Simulation summary

DFT (r2SCAN) predicts that TeSeO4 (C2221) has a mean distance from Se to its 4 nearest neighbours of 1.874 Å.